Computed values

Formula; Space group; Functional; Bulk modulus [GPa]
Hf2PtP; P21/m; r2SCAN; 180
Bi14Mo5O36; C2; r2SCAN; 73
ScPd9In2; P4/mmm; r2SCAN; 160
Ti5Mn3Sr7BaO24; Cm; r2SCAN+U; 183
TiAg4Te4; I-42m; r2SCAN+rVV10; 45
Ni4ErB; P6/mmm; r2SCAN; 180
Mn4NbTa3; Pmmm; r2SCAN; 249
HfAg2F6; P21/c; r2SCAN; 18
Y4SiAsTe2; P2/m; r2SCAN+rVV10; 71
Y2BaTe4; Pnma; r2SCAN+rVV10; 44
CuZr2Sb3; P-4m2; r2SCAN; 98
Mg2Sr3P4; C2/m; r2SCAN; 53
PbRb2O3; Pnma; r2SCAN; 44
La2PdPt3Si4; P-4m2; r2SCAN; 148
YCu4Zn; F-43m; r2SCAN; 117
Y6As2TeS3; C2/m; r2SCAN; 84